Calculated properties

Cd3ZnBr8, 2D form, same cell size and shape as Cd3ZnCl8 / AM05 (remark: doubtful) / electron effective mass m* 0.46 m_0
CSi3 (space group P-4m2), at 9 GPa / GFN1-xTB (tight binding) (remark: without LO-TO splitting) / highest phonon wavenumber at q = 0 (without LO–TO splitting) 570 cm⁻¹
HfTiS6, 2D form / DFT-LDA / electron effective mass m* 0.49 m_0
SnSi5Ge6 (space group C2), uniaxial [010] strain of +3%, laterally clamped / GGA-PBEsol (remark: doubtful) / E_strained − E_unstrained 7.699 meV atom⁻¹
LiZn (space group Pm-3m) / GGA-PBE / K0 35 GPa
Cu2HfVO4 (space group P4/mmm) / GGA-PBEsol / mean density of states in a window of roughly ±0.2 eV centred on EF 0.345 states/eV per atom / DOS spin polarization near EF 35.63 % / maximum atom-resolved spin moment 2.086 Bohr magnetons
GaLuO3 (space group R-3) / GGA-PBEsol / mass per unit volume 8.464 g/cc / average nearest-neighbor distance ⟨dNN⟩ 2.002 Å / cell parameter a 5.292 Å [expt.: GaLuO3 (phase not stated): density = 8.8 g/cm³]
ScInGa2O6 (space group R3) / r²SCAN / calculated direct band gap 3.290 eV
Sn2ZnO3 (space group C2/m), ε_biax = +3% in the (001) plane, all other strains zero / HSE06@PBE / calculated energy gap 1.95 eV
Sc3Al2InN6 (space group P31m) / PET-OMat-S (machine-learned potential) / ΔEf -1.30 eV atom⁻¹
Ga6P5As (space group R3) / GGA-PBE / electron effective mass m* 0.17 m_0
In2Ga3BSb6 (space group Pmm2) / GGA-PBEsol / calculated energy gap 0.00 eV
Ba8NBi4F (space group C2/m), uniaxial [001] strain of +1%, laterally clamped / AM05 / E_strained − E_unstrained 0.736 meV atom⁻¹ / uniaxial stress (tension positive) 0.608 GPa
CsCdBr3 (space group P63/mmc), +0.5% uniaxial strain along [0001] / r²SCAN (remark: doubtful) / directional harmonic mean hole mass ⟨1/mh*⟩⁻¹ 0.965 m_0
SrSnHf2O6 (space group P4/mmm) / GGA-PBEsol / elastic tensor component C33 367.0 GPa / elastic tensor component C44 71.03 GPa / νH 0.276 / polycrystalline P-wave velocity 6.180 km/s / transverse sound velocity vt of the polycrystalline aggregate 3.439 km/s / Debye temperature ΘD from the average sound velocity 476.1 K
Li6CSe (space group P-6m2) / DFT-LDA / calculated energy gap 0.00 eV
CsZnFeF6 (space group Imma) / r²SCAN / magnetization M 0.00 μB per atom
CoAl (space group P6_3/mmc), moments aligned ferromagnetically / GGA-PBEsol / magnetization M 0.28 μB per atom
CoSbO4 (space group I-4m2), +0.8% (100) biaxial strain / GGA-PBEsol / calculated energy gap 0.00 eV
Sr2TiRuO6 (space group P4/mmm) / MACE-MPA-0 (machine-learned potential) / ΔEf -2.60 eV atom⁻¹
CdCl2-type NiCl2 (space group R-3m), -1% biaxial strain in the (0001) plane / TASK / magnetization M 0.67 μB per atom
TaNbMo2Al12 (space group Pmmm) / r²SCAN / ΔEf -0.37 eV atom⁻¹
ZnMnO2 (space group P4mm) / rev-vdW-DF2 / mean density of states in a window of roughly ±0.2 eV centred on EF 0.252 states/eV per atom / average vF 4.655 10⁵ m/s / DOS spin polarization near EF 16.29 % / maximum atom-resolved spin moment 3.480 Bohr magnetons
KCNTe (space group Pbcm) / PET-OMAD-S (machine-learned potential) / K0 12 GPa
cubic TiO2 (space group Fm-3m) / r²SCAN / electron effective mass m* 0.83 m_0 [expt.: TiO2 (anatase, I41/amd): electron mass = 1 m_e (approximate)]
Pb2BiAsO6 (space group P4/mmm) / GGA-PBEsol / ΔEf -0.98 eV atom⁻¹
MnBiSbTe4, sheet / MS2 / magnetization M 0.71 μB per atom
YCu (space group Pm-3m) / GGA-PBEsol / mean density of states in a window of roughly ±0.2 eV centred on EF 0.582 states/eV per atom / average vF 5.840 10⁵ m/s / temperature of fusion (T_fus) 1232 K [expt.: melting point = 1220 K (B2)]
InBN2 (space group P3m1) / GGA-PBE (remark: doubtful) / ε(0) 42.8
Sr3Ru2S7 (space group C2/m) / PET-OMat-S (machine-learned potential) / lowest zone-centre optic mode frequency (negative when imaginary) -104.1 cm⁻¹
NbMoS4, 2D form / PW91+SOC / mean density of states in a window of roughly ±0.2 eV centred on EF 0.487 states/eV per atom
Mo3CrN4 (space group P2/m), +2% (001) biaxial strain / LAK (remark: doubtful) / mean density of states in a window of roughly ±0.2 eV centred on EF 0.507 states/eV per atom